{"formula": "Ni6Co8AlRu", "sg": "I4/mmm", "xc": "DFT (LDA)", "remark": "doubtful: it includes the strain energy of another functional's geometry", "energy relative to the composition-weighted average of Ni3Co4Al and Ni3Co4Ru in their P4/mmm forms [meV per atom]": -10.70}